Computed values

Crystal; Space group; System; Method; Result
Ca4Zn2N2BiSb; P4/mmm; P4/mmm order with 100% unlike pairs; GGA-PBEsol; "density of states within about 0.4 eV of the Fermi energy 0.123 states/eV per atom; energy relative to the I4/mmm ordering -0.881 meV per atom"
Ba5YC6; C2/m; at 1 GPa; GGA-PBEsol; density of states within about 0.4 eV of the Fermi energy 1.121 states/eV per atom
C18H8N4Te2; C2/m, no. 12; biaxial ε_∥ = +2%, (001) plane; r2SCAN+D3(BJ); "density of states within about 0.4 eV of the Fermi energy 0.127 states/eV per atom; total energy per atom referenced to zero strain 0.796 meV per atom; direction-averaged in-plane stress σ_ip (positive for tension) 0.489 GPa"
Fe2PtNi9; Cmmm, no. 65; +3% uniaxial deformation along [001]; GGA-PBEsol; "density of states within about 0.4 eV of the Fermi energy 1.114 states/eV per atom; spin polarisation of the electronic states near the Fermi level -50.69 %; highest spin moment of any atom 2.832 Bohr magnetons; total energy per atom referenced to zero strain 4.997 meV per atom; longitudinal stress in uniaxial tension (+) or compression (−) 5.011 GPa"
Sc3PSe2; C2/c, no. 15; same cell size and shape as Sc3PS2; GGA-PBEsol; density of states within about 0.4 eV of the Fermi energy 0.386 states/eV per atom
Mn2Fe9Co; P-6m2, no. 187; -3% uniaxial deformation along [0001]; GGA-PBEsol; "density of states within about 0.4 eV of the Fermi energy 1.243 states/eV per atom; spin polarisation of the electronic states near the Fermi level 1.66 %"
CrRhPtPd; P4mm; -; GGA-PBEsol; "density of states within about 0.4 eV of the Fermi energy 0.993 states/eV per atom; highest spin moment of any atom 1.525 Bohr magnetons"
bilayer nickelate La3Ni2O6; -; under 8 GPa pressure; BEEF-vdW; density of states within about 0.4 eV of the Fermi energy 0.391 states/eV per atom